{"compound": "*CH₂NH₂ → *CHNH₂ + *H on the Co/Si-terminated CoSi₂(110) facet", "method": "rev-vdW-DF2", "remark": "not checked against measurements", "reaction energy for separately adsorbed reactants and products [eV]": 0.34}
{"compound": "lithium metaniobate", "space_group": "R3c, #161", "system": "LiNbO3-type structure, in tension along [10-11], other stresses relaxed", "method": "DFT (r2SCAN)", "remark": "past the first instability in r2SCAN", "ε_trans along [-12-10] at ε_axial = +9.4% [%]": -0.9}
{"compound": "native copper oxide modeled as Cu₂O(100) with 5.6 bridging OH nm⁻²", "system": "butanethiol adsorbed, 1.43 nm² cell", "method": "r2SCAN+rVV10", "closest S···H contact, S of the molecule to H of the surface [Å]": 2.30, "closest H···O contact, H of the molecule to O of the surface [Å]": 2.15, "net Bader charge of the adsorbed molecule [e]": 0.01}
{"compound": "gas-phase reaction LaCl2I → LaCl2 + I", "method": "r2SCAN-D4//PBE0-D3(BJ)", "remark": "not checked against measurements", "BDE_298 [kJ/mol]": 373.6}
{"compound": "gas-phase dissociative electron attachment e⁻ + SiMe3(iPr) → SiMe2(iPr) + CH3⁻", "method": "r2SCAN-D4//ωB97X-D3(BJ)", "remark": "not checked against measurements", "thermochemical threshold E_th(0 K) [eV]": 3.75}
{"compound": "Cu₃Al", "space_group": "Pmmn, #59", "system": "0.2 at.% excess Cu, with the a axis shorter than b", "method": "r2SCAN + transition-state theory with r2SCAN vibrations", "remark": "this method missed its lab check on diffusion in compounds; leaves out a mechanism that could be faster; a lower path may exist", "E_a of the formula-unit net-transport diffusivity (not tracer) at 300 °C, ∥ c [eV]": 2.56, "log10[D_f.u. (cm² s⁻¹)] for net mass transport, not tracer diffusion, at 100 °C, ∥ c": -32.0, "log10[D_f.u. (cm² s⁻¹)] for net mass transport, not tracer diffusion, at 300 °C, ∥ c": -21.5, "log10[D_f.u. (cm² s⁻¹)] for net mass transport, not tracer diffusion, at 400 °C, ∥ c": -18.2, "D_0 for net transport of whole formula units (not tracer), ∥ c [cm²/s]": 9, "ΔV* of the net-transport diffusivity of whole formula units (not tracer), along c [atomic volumes]": 0.96}
{"compound": "the reaction Ta(NH)Br4* → Ta(HBr)NBr3* on N-terminated ε-TaN(10-11)", "method": "RPBE//rev-vdW-DF2", "remark": "this method puts whole depositions too far uphill", "reaction energy for separately adsorbed reactants and products [eV]": 1.41}
{"compound": "CuAu-ordered GaAlAs2", "space_group": "P-4m2", "system": "Sb on Al's site, an ordered alloy", "method": "DD-RSH-CAM", "r_min(Sb–As), charge state q = +2 [Å]": 2.59, "off-centre displacement of the Sb atom at charge +2 [Å]": 0.01, "r_min(Sb–As), charge state q = 0 [Å]": 2.69, "off-centre displacement of the Sb atom at charge 0 [Å]": 0.27, "r_min(Sb–As), charge state q = -1 [Å]": 2.67, "off-centre displacement of the Sb atom at charge -1 [Å]": 0.95}